compound  case  method  remark  energy of the transition state less that on the clean surface, both relative to the gas [eV]
reaction MoHCp(CO)3* → MoH(cyclo[CCHCHCHCH])(CO)3* + H* on Mo(110) precovered with 1.7 (Cp) per nm²  slab cell with a surface area of 1.75 nm²  optB88-vdW//rev-vdW-DF2  the same calculation in rev-vdW-DF2 missed its lab check on clean surfaces' barriers; the barrier may be too high, as the path starts above the reactants' lowest state; the clean surface's value is doubtful; it binds differently on the clean surface  -0.19